Simulation summary

Task: estimate the r2SCAN+rVV10 shifted to the HSE06 gap result for LiY4BiS8 in R3m.
Answer: onset of direct absorption at 1 per μm 3.08 eV, theoretical onset above band gap 0.29 eV, onset of direct absorption at 10 per μm 3.68 eV, direct absorption at 589 nm 0.00 per μm and efficiency of an ideal solar cell 0.5 μm thick by direct absorption 3.3 %

Task: estimate the r2SCAN result for Ba2Zn2Ga in C2/m.
Answer: elastic constant (C46) 0.2 GPa

Task: estimate the r2SCAN result for Ba2ScTaS6 in P2_1/c.
Answer: shear modulus 34.6 GPa, Young's modulus 90.1 GPa, Poisson ratio 0.30, density 4.80 g/cm³, hydrostatic bulk modulus 75.6 GPa and universal anisotropy index 0.17

Q: What does HSE06 give for MgThN2 in Pnma?
A: The theoretical least direct gap is 1.25 eV, the theoretical band gap with spin-orbit coupling is 1.13 eV and the theoretical least direct gap with spin-orbit coupling is 1.23 eV.

Q: What does r2SCAN shifted to the HSE06 gap give for ZnSc2F8 in C2/m?
A: The onset of direct absorption at 1 per μm is 8.55 eV, the theoretical onset above band gap is 0.22 eV, the onset of direct absorption at 10 per μm is 9.29 eV, the direct absorption at 589 nm is 0.00 per μm and the efficiency of an ideal solar cell 0.5 μm thick by direct absorption is 0.0 %.

Task: estimate the r2SCAN shifted to the HSE06 gap result for Fr3(B12H12)At in R-3m.
Answer: onset of direct absorption at 1 per μm 4.80 eV, theoretical onset above band gap 0.05 eV, onset of direct absorption at 10 per μm 5.78 eV, direct absorption at 589 nm 0.00 per μm and efficiency of an ideal solar cell 0.5 μm thick by direct absorption 0.0 %

Q: What does r2SCAN give for Pd9Cu3B5 in P-62m?
A: The plasma frequency is 3.26 eV, the rms Fermi velocity is 4.50 ×10⁵ m/s, the resistivity times mean free path is 22.4 ×10⁻¹⁶ Ω m², the lowest plasma frequency is 2.48 eV, the highest plasma frequency is 4.42 eV and the resistivity times mean free path along best axis is 12.0 ×10⁻¹⁶ Ω m².

Q: What does r2SCAN+rVV10 give for Na2LiNpI6 in R3?
A: The volume is 37.1 Å³/atom.